Calculated properties

diamond cubic Si [Fd-3m] by r2SCAN, Reuss's bound at 300 K → Reuss bulk modulus at 300 K by r2SCAN 95.1 GPa; vs observed: bulk modulus = 97.88 GPa (diamond)